Calculated properties

With RPBE//r2SCAN+rVV10, we obtain for bare buckled-dimer Ge(100), p(2×2) cell, following chlorine adsorption to 7.8 × 10¹⁴ cm⁻² (1.28 nm² cell) (remark: a rebuilt layer, which a real surface needn't reach; r2SCAN+rVV10 missed its lab check on level shifts) a change in vacuum level on surface modification, aligned to the potential in the slab interior of 1.40 eV.
With r2SCAN+rVV10, we obtain for AlN(0001) with 1.0 × 10¹⁴ HCl/cm² adsorbed on an initial termination of 75% Al–OH and 25% Al–H2O (1.00 nm² cell) (remark: a rebuilt layer, which a real surface needn't reach; the polar slab has an unscreened field; the starting surface has a lower form) a change in vacuum level on surface modification, aligned to the potential in the slab interior of 0.80 eV.
With rev-vdW-DF2//r2SCAN+rVV10, we obtain for a reconstruction of the clean β-phase Si3N4 (0001) face, with 2.7 N removed per nm² and 3 Br put in place of each (1.50 nm² cell) (remark: a rebuilt layer, which a real surface needn't reach) a change in vacuum level on surface modification, aligned to the potential in the slab interior of -0.05 eV.
Calculations on diamond(100)-(2×1), with one H on each dimer atom, after replacing 4.0 H per nm² by Cl (1.01 nm² cell) with r2SCAN+rVV10 (remark: this method missed its lab check on level shifts) yield a change in vacuum level on surface modification, aligned to the potential in the slab interior of 1.44 eV.
With HSE06//r2SCAN+rVV10, we obtain for initially bare Si0.5Ge0.5(100)-p(2×2) with buckled dimers after adsorption of 19.6 O per nm² (1.23 nm² cell) (remark: a rebuilt layer, which a real surface needn't reach; one random arrangement of the alloy; r2SCAN+rVV10 missed its lab check on level shifts) a change in vacuum level on surface modification, aligned to the potential in the slab interior of 0.00 eV.
With HSE06//r2SCAN+rVV10, we obtain for initially bare rutile SnO2(110), after replacing 3.1 O per nm² by S (1.29 nm² cell) (remark: sensitive to the slab's thickness) a change in vacuum level on surface modification, aligned to the potential in the slab interior of -0.29 eV.
With HSE06//r2SCAN+rVV10, we obtain for F-substituted hexagonal La2O3(0001), initially bare, with 1.7 O per nm² each swapped for 2 F (1.20 nm² cell) a change in vacuum level on surface modification, aligned to the potential in the slab interior of 0.24 eV.
With r2SCAN+rVV10, we obtain for Si(111)-(2×2) adatom/rest-atom model + 7.8 HBr/nm² (adsorbed on the bare surface) (1.53 nm² cell) (remark: a rebuilt layer, which a real surface needn't reach; this method missed its lab check on level shifts) a change in vacuum level on surface modification, aligned to the potential in the slab interior of 0.54 eV.
Calculations on initially clean bixbyite Y2O3(111) after adsorption of 0.5 HBr/nm² (1.94 nm² cell) with r2SCAN+rVV10 yield a change in vacuum level on surface modification, aligned to the potential in the slab interior of 0.10 eV.
Calculations on a rearranged form of amorphous Al2O3 with OH, after replacing 1.8 OH per nm² by Br (1.11 nm² cell) with RPBE//r2SCAN+rVV10 (remark: a rebuilt layer, which a real surface needn't reach; one patch of a glass that a learned potential made) yield a change in vacuum level on surface modification, aligned to the potential in the slab interior of 1.41 eV.
Calculations on initially unpassivated 4H-SiC(11-20) with 3.7 nm⁻² adsorbed S (1.07 nm² cell) with r2SCAN+rVV10 (remark: this method missed its lab check on level shifts) yield a change in vacuum level on surface modification, aligned to the potential in the slab interior of -0.02 eV.
With RPBE//r2SCAN+rVV10, we obtain for initially clean GaAs(110) with 8.9 adsorbed HCl molecules per nm² (1.35 nm² cell) (remark: a rebuilt layer, which a real surface needn't reach; r2SCAN+rVV10 missed its lab check on level shifts) a change in vacuum level on surface modification, aligned to the potential in the slab interior of 0.41 eV.